Calculated properties

Compound	Case	Functional	Remark	Result
N_O in a-InGaZnO<sub>4</sub>	O site with Ga–O = 1.91 Å and In–O = 2.14, 2.26, 2.33 Å before defect formation, E<sub>F</sub> = E<sub>CBM</sub>, chemical potentials from ½N<sub>2</sub> and ½O<sub>2</sub>	r2SCAN	a learned potential made the glass; not checked against measurements, and a related check on crystals missed; one site in one model; the holes would rather be in the valence band	E<sub>f</sub> (q = +1) 6.26 eV
Mo(CH<sub>3</sub>)F<sub>4</sub>(ads) on Mo(110)	-	r2SCAN+rVV10//rev-vdW-DF2	the same calculation in rev-vdW-DF2 missed its lab check; some starts fell apart, so it may be short-lived	formation energy taking Mo(s), CH<sub>4</sub>(g), HF(g) and H<sub>2</sub>(g) as the reference states -3.85 eV
CH<sub>2</sub>OH adsorbed on ethylbenzene-precovered Ru(0001) (1.3 PhEt/nm²)	1.59 nm² cell, PhEt: ethylbenzene	RPBE//rev-vdW-DF2	the same calculation in rev-vdW-DF2 missed its lab check on clean surfaces	E<sub>f</sub> [CH<sub>4</sub>(g)/H<sub>2</sub>O(g)/H<sub>2</sub>(g) reference] 1.89 eV